First-principles data

Crystal & Space group & System & Method & Remark & Surface energy [J/m2] \\
\hline
tetragonal ordered Hg0.25Zn0.75Te & I-42m & (1 0 3) face & r2SCAN+rVV10 & - & 0.5 \\
chalcopyrite zinc germanium arsenide & - & (2 1 1) face & DFT-r2SCAN & - & 0.8 \\
tetragonal MgBe4S5 & I-4 & (3 1 2) face & r2SCAN+rVV10 & - & 0.8 \\
orthorhombic Ag2CdGeS4 & Pmn2_1 & (1 1 0) face & DFT-r2SCAN & - & 0.3 \\
HgAl2SiP4 & I-42m & (100) surface & DFT-r2SCAN & - & 1.0 \\
rhombohedral La6Ni6P16S & R3m & (10-11) face, spin polarization neglected & DFT-r2SCAN & - & 1.1 \\
rhombohedral TlCu3In6GeSe13 & R3 & (2-1-13) face & r2SCAN+rVV10 & perhaps lowered by a distortion & 0.5 \\
orthorhombic dicobalt phosphide & - & (1 0 0) face & DFT-r2SCAN & - & 1.9 \\
AgInGaAsS2 & Imm2 & (001) surface & DFT-r2SCAN & may be polar & 1.0 \\
tetragonal Hf3Co2Cu2Sb4 & P-4m2 & (1 0 1) face, spin polarization neglected & DFT-r2SCAN & may be polar & 1.6 \\
Na3Zr4Se7 & C2/m & (20-3) surface & DFT-r2SCAN & - & 0.5 \\
NdCrOSeS & C2/m & (001) surface & DFT-r2SCAN & may be polar & 1.0 \\